Simulation summary

DyPt2Si2(103) surface (No. 139) by DFT-r2SCAN → workfunction 4.21 eV
ThAgPO (No. 129) by DFT-r2SCAN → magnetic moment per atom 0.00 μB/atom
CuFe2GaTe4(101) surface (No. 121) by r²SCAN+rVV10 (remark: may be polar) → E_surf 0.60 J/m^2
spiroffite (Mn2Te3O8) by r²SCAN+U → K0 43 GPa